Simulation summary

DFT (r2SCAN) predicts that tantalum metal (Im-3m) ((001) in-plane biaxial strain of +3%) (remark: doubtful) has an elastic strain energy of 22.01 meV/atom.